* Si2N2O (disilicon dinitride oxide), struck O lattice atom, sinoite structure, axes c < b < a, bonded to 2 Si, 200-atom cell at 0 K, kicked about 3° off [100], 18° from pointing at a bonded neighbour, on a line that passes 0.5 Å from the Si atom 1.6 Å ahead, one trajectory after a recoil of 35.7 eV: r2SCAN molecular dynamics minimum O–Si distance reached in the cell 1.06 Å, minimum Si–Si pair separation r_min attained in the simulation box 2.27 Å